Simulation summary

TaSi4C3Ge2 (space group R3m, rhombohedral) / DFT-r2SCAN / near-Fermi-level density of states (DOS, window half-width ≈ 0.2 eV): 0.349 states/eV per atom